DFT results

Q: What does r²SCAN give for CaNiAl2 [Cmcm, no. 63]?
A: The K_0 is 64 GPa.